r²SCAN run on Sc2IrAg (space group P4/mmm), Pt substituting for Ag, 1 in 8 finished: substitution energy = -2.3 eV
SCAN+rVV10 run on Zr7C3N4 (space group Cm, #8), Si-on-C substitution (site 2 of 3), 1-in-9 replacement (remark: doubtful: it includes the strain energy of another functional's geometry) finished: substitution energy = 3.6 eV
HSE06 run on (110) Sc4O surface (space group Cmce, #64), t_film = 5.6 Å (remark: doubtful: it includes the strain energy of another functional's geometry) finished: surface energy = 1.4 J/m²
MGGAC run on BiLa2O2 (space group I4/mmm, #139) finished: density of states within about 0.4 eV of the Fermi level = 0.160 states/eV per atom
PBEsol run on (010) LaO2 surface (space group C2/m, #12), t_film = 6.1 Å finished: calculated smallest direct gap = 2.274 eV
r²SCAN run on Ba2Au2Al6Si3 (space group I4mm) finished: lattice constant a = 4.431 Å, lattice constant c = 27.41 Å
HSE06 run on (100) Al2AuBaGe surface (space group I4mm, #107), t_film = 13.3 Å finished: calculated band gap = 0.0 eV
HSE06 run on BeCdO2 (space group I-42d), (110) surface, 4.9 Å film finished: electron affinity = 3.2 eV
r²SCAN+SOC run on Ga4ZnBa2Ge3 (space group P-4m2, #115), neutral antisite Zn on the Ga sublattice (site 3 of 3), 30-atom host supercell finished: density of states within about 0.4 eV of the Fermi level = 0.283 states/eV per atom
HSE06 run on LaPdAg2In4 (space group R-3m), (10-10) surface, 5.4 Å film finished: work function = 3.8 eV
r²SCAN+rVV10 run on AlPdIrZr (space group F-43m, #216) finished: calculated band gap = 0.0 eV
BEEF-vdW run on SrPd2Ga3 (space group P6/mmm), neutral Sr vacancy, 36-atom cell, from the pure elements (remark: doubtful: it includes the strain energy of another functional's geometry) finished: formation energy = 2.8 eV
HSE06 run on Zn3YP3 (space group P6_3/mmc, #194) finished: calculated gap between filled and empty levels = 0.828 eV
HSE06 run on TaSi3C4 (space group Amm2, #38), neutral vacancy on the Ta sublattice, 32-atom host supercell finished: density of states within about 0.4 eV of the Fermi level = 0.059 states/eV per atom
PBEsol run on ordered HfS0.75SeTe0.25 (space group P3m1, #156), Zr-on-Hf substitution (site 2 of 4), 1-in-12 replacement finished: density of states within about 0.4 eV of the Fermi level = 0.210 states/eV per atom
PBEsol run on (11-20) Mo2Ti surface (space group P-3m1, #164), t_film = 8.8 Å finished: density of states within about 0.2 eV of the Fermi level = 1.091 states/eV per atom